{"formula": "O interstitial near the amorphous Al2O3/amorphous InGaZn4O7 interface", "case": "in amorphous Al2O3, 1.4 Å from interface 2, coordinated by 2 Al and 1 In in charge state +1 and by 2 Al and 1 In in charge state -2", "xc": "HSE06", "remark": "one site in one model; shallow levels aren't counted; the defect moves or rebonds away from this site; its depth differs with its charge", "stable charge state at the VBM of amorphous InGaZn4O7 [e]": 1, "stable charge q with the Fermi energy at the amorphous InGaZn4O7 conduction-band edge [e]": -2}
{"formula": "O-deficient site (V_O) with added N close to the a-HfO2/a-InGaZn4O7 interface", "case": "within non-crystalline InGaZn4O7, 2.7 Å from interface no. 1", "xc": "TASK", "remark": "one site in one model; shallow levels aren't counted; includes a wider rearrangement of the stack", "stable charge state at the VBM of amorphous InGaZn4O7 [e]": 3, "stable charge q with the Fermi energy at the amorphous InGaZn4O7 conduction-band edge [e]": -1}